Simulation summary

r2SCAN+rVV10 shifted to the HSE06 gap gives orthorhombic antimony sulfochloride (SbSCl) [Pnma] a calculated optical absorption onset relative to E<sub>g</sub> of 0.41 eV, a photon energy at which the direct absorption coefficient reaches 10 μm⁻¹ of 3.34 eV, a direct contribution to the absorption coefficient at 589 nm of 0.00 per μm and an ideal solar cell efficiency η (thickness L = 0.5 μm, direct absorption) of 7.5 %.
r2SCAN+rVV10 predicts that cubic K<sub>6</sub>CaI<sub>8</sub> [Fm-3m] has a G-modulus of 6.5 GPa, a Young's modulus of 16.6 GPa, a Poisson's ratio of 0.27, a density ρ of 3.18 g/cc, a hydrostatic bulk modulus of 12.0 GPa and an A^U of 1.7.
r2SCAN+rVV10 predicts that tetragonal Cs<sub>2</sub>ReI<sub>2</sub>Cl<sub>4</sub> [I4/mmm] has a first-neighbor distance r(Re–Cl) of 2.37 Å, a first-neighbor distance r(Re–I) of 2.74 Å and a first-neighbor distance r(Cs–Cl) of 3.72 Å.
r2SCAN predicts that LaMnAl11 [C2/m] has a C<sub>11</sub> of 149 GPa, a C<sub>12</sub> of 47.2 GPa, a C<sub>13</sub> of 57.2 GPa, a C<sub>22</sub> of 159 GPa, a C<sub>23</sub> of 59.5 GPa and a C<sub>33</sub> of 113 GPa.
r2SCAN+rVV10 predicts that monoclinic ordered Cs<sub>0.5</sub>Rb<sub>1.5</sub>AgAs [Pm] has an electron effective mass m<sub>e</sub>* along the b direction of 0.26 mₑ, an effective electron mass at 10° to the [10−1] direction of 0.48 mₑ and an effective electron mass at 7° to the [101] direction of 0.63 mₑ.
r2SCAN gives trigonal Ca<sub>2</sub>Ag<sub>6</sub>In [P-3m1] a K<sub>0</sub> of 66 GPa.
r2SCAN+rVV10 gives Li₃CeCl₇ [Cm, No. 8] a Ce 5d orbital occupancy per atom of 1.9, a Ce 4f orbital occupancy per atom of 0.9, a Ce 4f-band center vs. VBM (occupied states) of -0.95 eV, a Cl 3p orbital occupancy per atom of 5.5 and a Cl 3p-band center vs. VBM (occupied states) of -1.37 eV.
r2SCAN gives orthorhombic Ag<sub>4</sub>Au<sub>8</sub>In [Pmm2] a formation enthalpy of -0.04 eV atom⁻¹.